With HSE, we obtain for V_O+F near the interface of Al2O3 and In-terminated InP(001) (0.1 Å into the amorphous Al2O3 from interface 1, the upper cation-terminated (001) face of InP against Al2O3) (remark: one site in one model; includes a wider rearrangement of the stack; not checked against measurements) an energy released on binding a free F atom, with the defect in charge state +1 both before and after of 6.82 eV, an energy released on binding a free F atom, with the defect in charge state 0 both before and after of 5.35 eV, an energy released on binding a free F atom, with the defect in charge state -1 both before and after of 5.34 eV, a binding energy relative to an isolated F atom with the Fermi level at midgap of InP (positive = bound) of 6.38 eV and an energy released on binding a free F atom with the Fermi level at the bottom of the InP conduction band of 5.71 eV. Calculations on a Si dangling bond (backed by three Si, a centre of the Pb family) with added F near the interface of HfO2-on-SiO2 double layer on Si(110) (0.6 Å into the Si from interface 4, the lower (110) face of Si against SiO2) with r²SCAN (remark: one site in one model; the site was built around H, so may be tight; a lower structure may be missing; not checked against measurements) yield an energy released on binding a free F atom, with the defect in charge state 0 both before and after of 5.74 eV, a BE relative to gas-phase atomic F (EF − EV = 0 in Si, positive = favorable binding) of 5.74 eV, a binding energy relative to an isolated F atom with the Fermi level at Si midgap (positive = bound) of 5.74 eV and a BE relative to gas-phase atomic F (EC − EF = 0 in Si, positive = favorable binding) of 5.62 eV. With HSE, we obtain for carbon on the oxygen site with added fluorine near the interface of a-HfO2 on a-InGaZnO4 (0.9 Å into the amorphous InGaZnO4 from interface 1) (remark: one site in one model; not checked against measurements) an energy released on binding a free F atom, with the defect in charge state -1 both before and after of 4.51 eV. With HSE, we obtain for a regular Si-Si bond plus F near the Si4O5N2-on-Si(001) interface (0.1 Å into the amorphous Si4O5N2 from interface 2) (remark: one site in one model; a lower state of another sort isn't counted; its depth differs with its charge; not checked against measurements) an energy released on binding a free F atom, with the defect in charge state 0 both before and after of 3.65 eV and a binding energy relative to an isolated F atom with the Fermi level at Si midgap (positive = bound) of 3.65 eV.